Simulation summary

Calculations on the band of the antisymmetric Hf-N stretch of N bonded to two C and Hf (mixed with the rock of CH3 bonded to N; symmetric N-C stretch of CH3 bonded to N; 2 modes per cell) at the reacting site after the step Ge-H* + Hf(NMe2)4 → Ge-Hf(NMe2)3* + HNMe2 on hydrogen-terminated germanium (100)-(2×1) with one hydrogen atom at each end of every dimer (1.3 nm² per periodic cell) with DFT (PBEsol) (remark: the product may have lower forms) yield a harmonic wavenumber (intensity-weighted mean) of 531 cm-1.